Computed values

A surface Mo atom (bonded to 2 O and 10 Mo, and to N of the adsorbate; 1.1 Å below the adsorbate-free surface's top heavy atom; one of 2 alike) beside reacted Ta(NMe2)5 (split into C8H24N4Ta (on Mo and O) and C2H6N (on Mo)) on Mo(110), with half a layer of O in threefold hollows (2×1) (coverage 0.89 per nm²) was studied in r2SCAN+rVV10 (remark: other products may be lower), where its Mo-O bond length (min) equals 2.03 angstrom, its longest Mo–O bond length equals 2.11 angstrom, its smallest bond length d(Mo–Mo) equals 2.59 angstrom, its d_max(Mo–Mo) equals 3.19 angstrom and its Mo(surface)-N(adsorbate) bond distance equals 2.17 angstrom.